Calculated properties

| Crystal | Symmetry | System | Theory | Remark | Result |
|---|---|---|---|---|---|
| diffusion of the pair of substitutional C and a vacancy on Si sites along the (011) twin boundary in MnP-type NiSi | - | - | DFT (PBEsol) | not checked against measurements | migration barrier (along [100]) 1.68 eV; migration barrier (along [01-1]) 1.38 eV; migration barrier in the easiest direction minus the bulk's 0.47 eV; migration barrier in the easiest direction minus the bulk's, plus the segregation energy -0.29 eV |
| cubic HfN (hafnium nitride) | Fm3̄m | Fe interstitial migration | r2SCAN meta-GGA | not checked against measurements | migration barrier (in all three dimensions) 0.21 eV; solution energy at the highest saddle (against bulk Fe) 7.74 eV; energy of the true interstitial above the lowest form, where it takes a host atom's site 0.10 eV; migration barrier as a true interstitial, never resting on a host atom's site 0.11 eV |
| cubic Mo₃Si (trimolybdenum silicide) | Pm3̄n | vacancy-mediated Be diffusion, substitutional on the Mo site, paired with V_Mo | RPBE on r2SCAN geometries | not checked against measurements; an upper bound; activation energies built on it missed their lab check | migration barrier (in all three dimensions) 1.32 eV; top of the highest hop in which the guest moves (above the lowest guest-vacancy pair) 0.39 eV |
| hexagonal NbN (niobium nitride) | P6̄m2 | vacancy-mediated Ta diffusion, substitutional on the Nb site, paired with V_Nb | r2SCAN meta-GGA | not checked against measurements; activation energies built on it missed their lab check | migration barrier (along [001]) 3.17 eV; upper bound on the migration barrier (in all three dimensions) 3.44 eV; top of the highest hop in which the guest moves (above the lowest guest-vacancy pair) 2.27 eV |
| V2N | P-31m | Zn migration by the interstitial mechanism | PBEsol on r2SCAN geometries | not checked against measurements | migration barrier (within the (001) plane) 1.20 eV; migration barrier (in all three dimensions) 2.49 eV; solution energy at the highest saddle (against bulk Zn) 6.51 eV |
| tetragonal MoSi₂ (molybdenum disilicide) | I4/mmm | Mo–vacancy pair on the Si sublattice | DFT (PBEsol) | the same calculation in r2SCAN missed its lab check on diffusion in compounds; uses lower magnetic states in which it wasn't relaxed | migration barrier (in the basal plane) 1.25 eV |
| tetragonal TiTaN₂ | I4₁/amd | Re interstitial migration, chemically ordered alloy | optB86b-vdW on r2SCAN geometries | not checked against measurements | migration barrier (along [100]) 1.24 eV; migration barrier (in all three dimensions) 1.33 eV; solution energy at the highest saddle (against bulk Re) 10.34 eV |
| hexagonal lanthanum oxide | P3̄m1 | Br interstitial migration, path: the lowest for long-range travel within one plane, charge -1 | DFT (PBEsol) | not checked against measurements | migration barrier 1.06 eV; migration volume (positive if pressure raises the barrier) 4.9 Å³; slope of the migration barrier with tensile biaxial strain in the (001) plane 148 meV/%; slope of the migration barrier with tensile strain under uniaxial stress along [100] (minimum over orientations) -54 meV/%; slope of the migration barrier with tensile strain under uniaxial stress along [100] (maximum over orientations) 172 meV/% |